Computed values

Crystal & Space group & Case & Functional & Remark & Ionization potential [eV] & measured \\
\hline
MoSSe & C2/m, #12 & ultrathin sheet, 2-layer slab & LDA & - & 5.53 & - \\
NaPSn(11-20) & P6₃mc, #186 & film thickness 5.8 Å & HSE06@PBE & - & 4.56 & - \\
IPTi & P3m1, #156 & ultrathin sheet, 1L & LDA & doubtful & 4.70 & - \\
HfSSe & P3m1 & sheet, 3 layers & HSE06@PBE & - & 6.17 & - \\
AlAs₂B(11-20) & R3m, #160 & film thickness 7.4 Å & PBE & - & 5.11 & - \\
layered hexagonal AlN(10-10) & - & film thickness 8.6 Å & MS2 & - & 4.85 & AlN (P63mc): ionisation energy = 9.5 eV (air-exposed epitaxial film, unchanged after sputter and anneal, synchrotron ARUPS) \\
GaS₄V(110) & Cmcm, #63 & film thickness 16.9 Å & HSE06 & - & 4.94 & - \\
MoSTe & P3m1 & sheet, 1 layer & PBE+D3(BJ) & doubtful & 5.94 & - \\
O₂Si & - & (10-10)-cut slab, ~7 Å thick, outermost O replaced by Se & r2SCAN+D3(BJ) & - & 6.39 & - \\
Br₂Cl₂MnNi & C2/m, #12 & ultrathin sheet, 2-layer slab & LDA & - & 5.90 & - \\
FeSi & - & (001)-cut slab, ~9 Å thick, outermost Fe replaced by Ni & r2SCAN+rVV10 & - & 4.76 & - \\
monoclinic NaOH & P21/m & (010) surface, 5.1 Å film & r²SCAN & - & 4.44 & - \\
Hg₃SeTe₂(11-20) & P3m1, #156 & film thickness 9.0 Å & PBEsol & - & 5.03 & - \\
α-cristobalite-like CO2 & P41212 & (101) surface, 9.9 Å film & HSE03 & - & 10.61 & - \\
CdHgSeTe(11-20) & R3m, #160 & film thickness 9.1 Å & PBE & - & 5.31 & - \\
BiSb3Se4Te2 & - & sheet & HSE06@PBE & - & 5.74 & - \\
Al₅As₃P₂(100) & Imm2, #44 & film thickness 5.9 Å & HSE06@PBE & - & 5.85 & - \\
H₄K₂Pt(100) & I4/mmm, #139 & film thickness 11.4 Å & LDA & - & 4.92 & - \\
ramsdellite MnO₂(001) & Pnma, #62 & film thickness 4.6 Å & PW91 & not the ground state & 6.39 & - \\
AlGa₂P₃(11-20) & P3m1, #156 & film thickness 7.7 Å & HSE06@PBE & - & 5.97 & - \\
BeCdZnSe3 & P3m1 & (11-20) surface, 5.9 Å film & HSE06@PBE & - & 6.41 & - \\
WSSe & P-3m1 & sheet, 2 layers & HSE06 & - & 4.88 & - \\
GeSb2Se2Te2 & R-3m & (0001) surface, 13.0 Å film & PBE & - & 4.09 & - \\
InN₂Sc(110) & P4/mmm, #123 & film thickness 9.1 Å & SCAN & - & 3.92 & - \\